{"compound": "hexagonal Hf₃Ti", "space_group": "P6̄m2, hexagonal", "method": "G₀W₀@r2SCAN", "τ_e at 2 eV (G₀W₀) [fs]": 3.0, "electron IMFP at 2 eV (G0W0) [nm]": 0.9, "electron IMFP at 5 eV (G0W0) [nm]": 0.4, "G0W0 hole lifetime at 2 eV [fs]": 3.5, "G0W0 hole inelastic mean free path at 2 eV [nm]": 1.1}